At the r2SCAN level, the neutral Ti vacancy (V_Ti) (site 3 of 3) in Ti3NbCN3 in R3m (vs. pure elements, 32 atoms/cell) (remark: doubtful: it includes the strain energy of another functional's geometry) shows a formation enthalpy of 3.66 eV.